r2SCAN meta-GGA predicts that oxygen vacancy with incorporated hydrogen near the interface between amorphous Al<sub>2</sub>O<sub>3</sub> and the amorphous InGaZnO<sub>4</sub> beneath it (within non-crystalline Al<sub>2</sub>O<sub>3</sub>, 5.1 Å from interface no. 2) (remark: one site in one model; one charge is only metastable; the passivant doesn't stay bonded at the defect; includes a wider rearrangement of the stack; its depth differs with its charge; the same calculation in HSE06 missed its lab check) has a trap energy E<sub>T</sub> − E<sub>V</sub> for the +3/+2 transition, with respect to the a-InGaZnO<sub>4</sub> valence band of 4.76 eV and a trap energy E<sub>T</sub> − E<sub>V</sub> for the +3/+1 transition, with respect to the a-InGaZnO<sub>4</sub> valence band of 2.38 eV.
r2SCAN meta-GGA predicts that O vacancy in the vicinity of the a-InGaZnO<sub>4</sub>/a-SiO<sub>2</sub> interface (model no. 2) (site with 2 In and 1 Si neighbors in amorphous SiO<sub>2</sub>, 0.4 Å away from interface 1) (remark: one site in one model; a metastable level in HSE06; includes a wider rearrangement of the stack; the same calculation in HSE06 missed its lab check) has a trap energy E<sub>T</sub> − E<sub>V</sub> for the +2/+1 transition, with respect to the a-InGaZnO<sub>4</sub> valence band of 0.85 eV and a trap energy E<sub>T</sub> − E<sub>V</sub> for the +1/0 transition, with respect to the a-InGaZnO<sub>4</sub> valence band of 0.63 eV.
HSE06 hybrid DFT predicts that extra H atom at an interstitial site near the amorphous HfO<sub>2</sub>/amorphous InGaZnO<sub>4</sub> interface (amorphous InGaZnO<sub>4</sub> layer, 5.4 Å away from interface 2, bonded to 1 oxygen atom(s) when the charge is +1 and 1 when it is -1) (remark: one site in one model; one charge is only metastable; the glass itself may hold the carrier; the H stays a proton, with its electrons on the stack's own atoms; its depth differs with its charge; this method missed its lab check) has a trap energy E<sub>T</sub> − E<sub>V</sub> for the +1/-1 transition, with respect to the a-InGaZnO<sub>4</sub> valence band of 3.25 eV, a thermodynamic transition level (+1/-1), energy below the conduction band minimum of amorphous InGaZnO<sub>4</sub> of -0.63 eV, a trap energy E<sub>T</sub> − E<sub>V</sub> for the +1/-1 transition, with respect to the a-HfO<sub>2</sub> valence band of 2.70 eV and a thermodynamic transition level (+1/-1), energy below the conduction band minimum of amorphous HfO<sub>2</sub> of 2.86 eV.